Task: estimate the r²SCAN result for C5H3ClCuNS (P2_1/c).
Answer: Eg (r2SCAN, no SOC) 1.40 eV

Task: estimate the r²SCAN result for Li4PbSnO6 (C2).
Answer: Eg (r2SCAN, no SOC) 2.73 eV

Q: What does r²SCAN give for (H3O)2HfF6 (C2/c)?
A: The Eg (r2SCAN, no SOC) is 7.99 eV.

Task: estimate the r²SCAN result for Rb4SnO3 (Cc).
Answer: Eg (r2SCAN, no SOC) 2.20 eV

Q: What does r²SCAN give for Ba5SiBi2 (Pnma)?
A: The Eg (r2SCAN, no SOC) is 0.77 eV.

Task: estimate the r²SCAN result for FrCa(CO3)F (P-62m).
Answer: Eg (r2SCAN, no SOC) 4.98 eV

Task: estimate the r²SCAN result for Rb2ZnH4 (Pnma).
Answer: Eg (r2SCAN, no SOC) 4.58 eV

Q: What does r²SCAN give for C6H16CdN2O11 (C2/c)?
A: The Eg (r2SCAN, no SOC) is 4.08 eV.